Simulation summary

crystal & symmetry & functional & result \\
\hline
UB2C & R-3m, no. 166 & DFT (PBE) & density 10.25 g/cm³; energy above competing phases 55 meV/atom; cohesive energy 7.04 eV/atom; states at Fermi level 0.63 per eV per atom \\
CaMn2N2 & P-3m1, no. 164 & DFT (r2SCAN) & density 4.68 g/cm³; energy above competing phases 63 meV/atom; cohesive energy 4.36 eV/atom \\
Ca6TeI10 & P-1, no. 2 & r²SCAN+rVV10 & density 4.01 g/cm³; cohesive energy 3.59 eV/atom \\
NaMgAs & F-43m & DFT (r2SCAN) & density 2.96 g/cm³; cohesive energy 2.59 eV/atom \\